Computed values

Crystal & Case & Method & Remark & Result \\
\hline
O-vacancy defect near the interface of an amorphous HfO$_{2}$ film on amorphous InGa$_{3}$Zn$_{2}$O$_{8}$ & mixed Ga/Hf/Zn coordination (1/1/1), 0.7 Å inside a-InGa$_{3}$Zn$_{2}$O$_{8}$ from interface 1 & HSE06 & one site in one model; a metastable level; the glass itself may hold the carrier; includes a wider rearrangement of the stack; not converged with the cell's size; this method missed its lab check & (+1/0) charge transition level above the VBM of amorphous InGa$_{3}$Zn$_{2}$O$_{8}$ 2.33 eV; thermodynamic transition level (+1/0), energy below the conduction band minimum of amorphous InGa$_{3}$Zn$_{2}$O$_{8}$ 0.53 eV; (+1/0) charge transition level above the VBM of amorphous HfO$_{2}$ 1.79 eV; thermodynamic transition level (+1/0), energy below the conduction band minimum of amorphous HfO$_{2}$ 3.76 eV \\
CH$_{3}$N(CH$_{3}$)CH$_{2}$CH$_{2}$NCH$_{3}$(ads) → CH$_{3}$NCH$_{2}$CHN(CH$_{3}$)CH$_{3}$(ads) + H(ads) on NiSi(111) with mixed Ni/Si termination & - & optB88-vdW//rev-vdW-DF2 & not checked against measurements & ΔE of reaction with adsorbates at infinite separation -0.45 eV \\